- Li2TlCeBr6 (space group R3): r2SCAN+U magnitude of the Ce spin magnetic moment with spin-orbit coupling 1.00 μ_B, total spin magnetization with SOC 0.99 μB per formula unit